α-cristobalite SiO2(101) slab bearing 4.9 single silanols (≡Si-OH) per square nanometer of surface, band of the symmetric C-H stretch of CH3 bonded to N (4 modes per cell) at the reacting site after the step O-H* + SiMe2(NMe2)2 → O-SiMe(NMe2)2* + CH4, in-plane cell area of 1.6 nm² | GGA-PBEsol (remark: not checked against measurements; the product may have lower forms) | infrared intensity (per cell, field normal to the surface) 100 km/mol
β-Si3N4(0001) with surface densities of 6.0 nm⁻² for NH2 and 6.0 nm⁻² for NH, band of the rock of CH2 bonded to C and Si (mixed with the rock of CH3 bonded to C; the higher in wavenumber of 2 such; one mode per cell) at the reacting site after the step N-H* + Si(nPr)Cl3 → N-Si(nPr)Cl2* + HCl, in-plane cell area of 1.5 nm² | rev-vdW-DF2 (remark: not checked against measurements; the product may have lower forms) | infrared intensity (per cell, field normal to the surface) 0.2 km/mol
clean Si(111)-2×2 with adatoms, band of the Si-C stretch of CH3 bonded to Si (mixed with the wag of SiH2 bonded to C and Si; one mode per cell) at the reacting site after the step SiH3CH3(g) → SiH2CH3* + H* (at an adatom and the nearest rest atom (bare Si and bare Si)), in-plane cell area of 1.5 nm² | rev-vdW-DF2 (remark: not checked against measurements; the product may have lower forms) | infrared intensity (per cell, field normal to the surface) 10 km/mol
hydroxyl-terminated α-Al2O3(0001) (15.3 μ-OH/nm²), band of the antisymmetric C-H stretch of CH3 bonded to O (one mode per cell) at the reacting site after the step O-H* + Hf(MeCp)2Me(OMe) → O-Hf(MeCp)2(OMe)* + CH4, in-plane cell area of 1.4 nm² | GGA-PBEsol (remark: not checked against measurements; the product may have lower forms) | infrared intensity (per cell, field normal to the surface) 7.1 km/mol
ZnO(0001) (wurtzite, hydroxylated, bridging OH 5.6/nm²), band of the Si-O stretch of O bonded to Si and two Zn (one mode per cell) at the reacting site after the step O-H* + SiMe3(NMe2) → O-SiMe3* + HNMe2, in-plane cell area of 1.1 nm² | rev-vdW-DF2 (remark: not checked against measurements; the slab has an unscreened polarization field; the product may have lower forms) | infrared intensity (per cell, field normal to the surface) 160 km/mol
hydroxylated monoclinic HfO2(001), with 7.6 bridging OH per nm², band of the bend of OH bonded to three Hf (mixed with the bend of OH bonded to two Hf; the higher in wavenumber of 2 such; one mode per cell) at the reacting site after the step O-H* + HfCl4 → O-HfCl3* + HCl, 1.1 nm² cell | GGA-PBEsol (remark: not checked against measurements; the product may have lower forms; rough, from few k-points) | infrared intensity (per cell, summed over both in-plane directions) 100 km/mol
adsorbate-free Ru(0001), band of the up-and-down vibration of H bonded to three Ru (one mode per cell) at the reacting site before the step Cl* + H* → HCl (earlier: HCl dissociates at a bond to H), in-plane cell area of 1.0 nm² | r²SCAN+rVV10 (remark: not checked against measurements) | infrared intensity (per cell, field normal to the surface) 0.2 km/mol
(2×1)-reconstructed Ge(100) surface with each dimer capped by one OH and one H and all OH on the same side of the row, band of the skeletal bend at Hf bonded to three N and O (mixed with the torsion of CH3 bonded to N; skeletal bend at N bonded to two C and Hf; one mode per cell) at the reacting site after the step O-H* + Hf(NMe2)4 → O-Hf(NMe2)3* + HNMe2, in-plane cell area of 1.3 nm² | rev-vdW-DF2 (remark: not checked against measurements; the product may have lower forms) | infrared intensity (per cell, field normal to the surface) 0.1 km/mol